Pmmn Cu3Al(100) under a thin melt-quenched TiN layer, layer of 43 atoms per nm², mean of 2 samples, 92 Å² surface cell, with the a axis shorter than b
functional: r2SCAN + Boltzmann transport
remark: this method missed its lab check on pure metals; a learned potential made the layer; so thin a layer can crystallize, which makes the result depend on the cell
drift-momentum loss fraction 1 − p on electron scattering (specular = 0): 0.934
surface-scattering contribution to the resistivity–thickness product per surface, thick-film limit, averaged over current directions: 15.62 μΩ cm nm
excess resistivity × film thickness per surface, thick-film limit, for current flow along [001]: 14.31 μΩ cm nm
excess resistivity × film thickness per surface, thick-film limit, for current flow along [010]: 16.93 μΩ cm nm

C54 TiSi2(001) with one adsorbed N atom per cell, 157 Å² surface cell, with a the shortest axis and c the longest
functional: r2SCAN + Boltzmann transport
remark: this method missed its lab check on pure metals; the bare face reconstructs in this cell
drift-momentum loss fraction 1 − p on electron scattering (specular = 0): 0.401
surface-scattering contribution to the resistivity–thickness product per surface, thick-film limit, averaged over current directions: 6.58 μΩ cm nm
excess resistivity × film thickness per surface, thick-film limit, for current flow along [100]: 6.33 μΩ cm nm
excess resistivity × film thickness per surface, thick-film limit, for current flow along [010]: 6.84 μΩ cm nm
non-specular (diffuse) scattering cross section per defect: 21.6 Å²
Δ(ρt) relative to the clean surface, per defect per nm²: 3.56 μΩ cm nm

Ru2Al3(110) (Os2Al3 structure type) with a single Cl atom adsorbed per surface supercell, 155 Å² surface cell
functional: PBEsol + Boltzmann transport
remark: the same calculation in r2SCAN missed its lab check on pure metals
drift-momentum loss fraction 1 − p on electron scattering (specular = 0): 0.509
surface-scattering contribution to the resistivity–thickness product per surface, thick-film limit, averaged over current directions: 25.19 μΩ cm nm
excess resistivity × film thickness per surface, thick-film limit, for current flow along [1-10]: 19.33 μΩ cm nm
excess resistivity × film thickness per surface, thick-film limit, for current flow along [001]: 31.07 μΩ cm nm
non-specular (diffuse) scattering cross section per defect: 18.1 Å²
Δ(ρt) relative to the clean surface, per defect per nm²: 8.95 μΩ cm nm

RhAl(110) (CsCl structure type) with a single H atom adsorbed per surface supercell, 100 Å² surface cell
functional: LAK + Boltzmann transport
remark: the same calculation in r2SCAN missed its lab check on pure metals; a wider cell would probably scatter more
drift-momentum loss fraction 1 − p on electron scattering (specular = 0): 0.105
surface-scattering contribution to the resistivity–thickness product per surface, thick-film limit, averaged over current directions: 3.07 μΩ cm nm
excess resistivity × film thickness per surface, thick-film limit, for current flow along [001]: 1.88 μΩ cm nm
excess resistivity × film thickness per surface, thick-film limit, for current flow along [1-10]: 4.46 μΩ cm nm
non-specular (diffuse) scattering cross section per defect: 0.5 Å²
Δ(ρt) relative to the clean surface, per defect per nm²: 0.15 μΩ cm nm

fluorite PtAl2(110) with one adsorbed O atom per cell, 148 Å² surface cell
functional: PBEsol+SOC + Boltzmann transport
remark: the same calculation in r2SCAN missed its lab check on pure metals
drift-momentum loss fraction 1 − p on electron scattering (specular = 0): 0.510
surface-scattering contribution to the resistivity–thickness product per surface, thick-film limit, averaged over current directions: 7.87 μΩ cm nm
excess resistivity × film thickness per surface, thick-film limit, for current flow along [1-10]: 7.34 μΩ cm nm
excess resistivity × film thickness per surface, thick-film limit, for current flow along [001]: 8.40 μΩ cm nm
non-specular (diffuse) scattering cross section per defect: 24.7 Å²
Δ(ρt) relative to the clean surface, per defect per nm²: 3.82 μΩ cm nm

CsCl-type RhAl(110) under a thin melt-quenched Si3N4 layer, layer of 49 atoms per nm², mean of 2 samples, 100 Å² surface cell
functional: r2SCAN + Boltzmann transport
remark: this method missed its lab check on pure metals; a learned potential made the layer; a wider cell would probably scatter more
drift-momentum loss fraction 1 − p on electron scattering (specular = 0): 0.570
surface-scattering contribution to the resistivity–thickness product per surface, thick-film limit, averaged over current directions: 16.13 μΩ cm nm
excess resistivity × film thickness per surface, thick-film limit, for current flow along [001]: 20.54 μΩ cm nm
excess resistivity × film thickness per surface, thick-film limit, for current flow along [1-10]: 11.74 μΩ cm nm

(10-11) surface of hexagonal close-packed ruthenium with one adsorbed oxygen atom per surface cell, cut with its top layer 0.34 Å above the next, 105 Å² surface cell
functional: PBEsol + Boltzmann transport
remark: the same calculation in r2SCAN missed its lab check
drift-momentum loss fraction 1 − p on electron scattering (specular = 0): 0.661
surface-scattering contribution to the resistivity–thickness product per surface, thick-film limit, averaged over current directions: 5.98 μΩ cm nm
excess resistivity × film thickness per surface, thick-film limit, for current flow along [1-210]: 5.73 μΩ cm nm
excess resistivity × film thickness per surface, thick-film limit, for current flow along [10-1-2]: 6.24 μΩ cm nm
non-specular (diffuse) scattering cross section per defect: 14.9 Å²
Δ(ρt) relative to the clean surface, per defect per nm²: 1.35 μΩ cm nm

fcc Cu(100) with a p(1×1) H overlayer at 1 ML coverage, primitive surface cell
functional: r2SCAN + Boltzmann transport
remark: this method missed its lab check; the layer's order was imposed; the layer has no moiré or disorder to scatter from
drift-momentum loss fraction 1 − p on electron scattering (specular = 0): 0.027
thickness-normalised excess resistivity Δρ·d for one surface of a thick film: 0.31 μΩ cm nm

Pmmn Cu3Al(100) with 7.6 O atoms per nm², deposited at random and annealed, mean of 2 samples, 92 Å² surface cell, with the a axis shorter than b
functional: LAK + Boltzmann transport
remark: the same calculation in r2SCAN missed its lab check on pure metals
drift-momentum loss fraction 1 − p on electron scattering (specular = 0): 0.697
surface-scattering contribution to the resistivity–thickness product per surface, thick-film limit, averaged over current directions: 12.31 μΩ cm nm
excess resistivity × film thickness per surface, thick-film limit, for current flow along [001]: 12.21 μΩ cm nm
excess resistivity × film thickness per surface, thick-film limit, for current flow along [010]: 12.42 μΩ cm nm

Al-terminated IrAl(111) surface, CsCl structure type, atomically flat and clean, primitive surface cell
functional: PBEsol+SOC + Boltzmann transport
remark: the same calculation in r2SCAN missed its lab check on pure metals
drift-momentum loss fraction 1 − p on electron scattering (specular = 0): 0.570
thickness-normalised excess resistivity Δρ·d for one surface of a thick film: 24.89 μΩ cm nm
unrelaxed 1 − p, with p the Fuchs specularity parameter (0 for specular reflection): 0.572
excess resistivity × film thickness per surface, thick-film limit, assuming completely diffuse surface scattering: 43.67 μΩ cm nm

Al-terminated C15 Al2Sc(100) with a flat, clean surface, primitive surface cell
functional: r2SCAN + Boltzmann transport
remark: this method missed its lab check on pure metals
drift-momentum loss fraction 1 − p on electron scattering (specular = 0): 0.393
surface-scattering contribution to the resistivity–thickness product per surface, thick-film limit, averaged over current directions: 9.42 μΩ cm nm
thick-film resistivity increase times thickness per surface for current along the lower-resistivity of two perpendicular in-plane axes: 8.40 μΩ cm nm
excess resistivity–thickness product per surface of a thick film for transport along the more resistive of two orthogonal surface directions: 10.42 μΩ cm nm
unrelaxed 1 − p, with p the Fuchs specularity parameter (0 for specular reflection): 0.396
excess resistivity × film thickness per surface, thick-film limit, assuming completely diffuse surface scattering: 23.93 μΩ cm nm

fcc Rh(111) with a thin SiO2 capping layer generated by melt-quench, layer of 39 atoms per nm², mean of 2 samples, 100 Å² surface cell
functional: PBEsol + Boltzmann transport
remark: the same calculation in r2SCAN missed its lab check; a learned potential made the layer
drift-momentum loss fraction 1 − p on electron scattering (specular = 0): 0.883
thickness-normalised excess resistivity Δρ·d for one surface of a thick film: 4.61 μΩ cm nm